## tetragonal SnTa3 [#123], point defect Bi_{Sn}, on 1 of 8 sublattice sites
r²SCAN+rVV10 results
electronic DOS in a window of about ±0.4 eV centered on the Fermi energy: 0.654 states/eV per atom

## tetragonal PbCdAs2 [#122]
DFT-PBEsol results
calculated occupied-unoccupied gap: 0.000 eV